{"formula": "BaGa2Te4", "sg": "#66", "case": "at 300 K", "xc": "r2SCAN+rVV10", "phonon frequency below which 50% of the heat is carried [cm-1]": 30, "phonon frequency below which 90% of the heat is carried [cm-1]": 86}
{"formula": "LaSiO3F", "sg": "#190", "case": "at 600 K", "xc": "DFT-r2SCAN", "phonon frequency below which 50% of the heat is carried [cm-1]": 53, "phonon frequency below which 90% of the heat is carried [cm-1]": 362}
{"formula": "ilmenite-type MgMnO3", "case": "at 600 K", "xc": "r2SCAN+U", "phonon frequency below which 50% of the heat is carried [cm-1]": 117, "phonon frequency below which 90% of the heat is carried [cm-1]": 303}
{"formula": "MgTa2O6", "sg": "#150", "case": "at 600 K", "xc": "DFT-r2SCAN", "phonon frequency below which 50% of the heat is carried [cm-1]": 55, "phonon frequency below which 90% of the heat is carried [cm-1]": 155}
{"formula": "Cu2HgSiTeS3", "sg": "#8", "case": "at 300 K", "xc": "DFT-r2SCAN", "phonon frequency below which 50% of the heat is carried [cm-1]": 29, "phonon frequency below which 90% of the heat is carried [cm-1]": 83}
{"formula": "MnTiTeO6", "sg": "#163", "case": "at 600 K", "xc": "r2SCAN+U", "phonon frequency below which 50% of the heat is carried [cm-1]": 71, "phonon frequency below which 90% of the heat is carried [cm-1]": 252}
{"formula": "ZnMnIn4S8", "sg": "#8", "case": "at 300 K", "xc": "r2SCAN+rVV10", "phonon frequency below which 50% of the heat is carried [cm-1]": 44, "phonon frequency below which 90% of the heat is carried [cm-1]": 90}
{"formula": "Ba3Zn3(TeO6)(PO4)2", "sg": "#150", "case": "at 300 K", "xc": "DFT-r2SCAN", "phonon frequency below which 50% of the heat is carried [cm-1]": 40, "phonon frequency below which 90% of the heat is carried [cm-1]": 183}
{"formula": "CsCl-type RhIn", "sg": "#221", "case": "at 600 K", "xc": "DFT-r2SCAN", "phonon frequency below which 50% of the heat is carried [cm-1]": 95, "phonon frequency below which 90% of the heat is carried [cm-1]": 155}
{"formula": "Sc2Zr3Fe2", "sg": "#12", "case": "at 600 K", "xc": "DFT-r2SCAN", "phonon frequency below which 50% of the heat is carried [cm-1]": 71, "phonon frequency below which 90% of the heat is carried [cm-1]": 158}
{"formula": "NaGdCl4", "sg": "#2", "case": "at 300 K", "xc": "r2SCAN+rVV10", "phonon frequency below which 50% of the heat is carried [cm-1]": 34, "phonon frequency below which 90% of the heat is carried [cm-1]": 155}
{"formula": "ordered NiGe0.125Si0.875", "sg": "#2", "case": "at 600 K", "xc": "DFT-r2SCAN", "phonon frequency below which 50% of the heat is carried [cm-1]": 73, "phonon frequency below which 90% of the heat is carried [cm-1]": 137}